{"formula": "TaOsTe4 bilayer", "xc": "r2SCAN+rVV10", "out-of-plane interlayer stiffness [GPa/nm]": 43.4, "interlayer sliding stiffness [GPa/nm]": 22.2, "vertical distance between the layers' facing surface atoms [Å]": 2.67}
{"formula": "bilayer MoS2", "xc": "r2SCAN+rVV10", "out-of-plane interlayer stiffness [GPa/nm]": 74.6, "interlayer sliding stiffness [GPa/nm]": 24.4, "vertical distance between the layers' facing surface atoms [Å]": 3.12}
{"formula": "CoNiS4 bilayer", "xc": "r2SCAN+rVV10", "out-of-plane interlayer stiffness [GPa/nm]": 239, "interlayer sliding stiffness [GPa/nm]": 50.5, "vertical distance between the layers' facing surface atoms [Å]": 2.22}
{"formula": "two-layer As2S3 (bulk space group 2)", "xc": "r2SCAN+rVV10", "remark": "this method failed a lab check: normal stiffness", "out-of-plane interlayer stiffness [GPa/nm]": 60.7}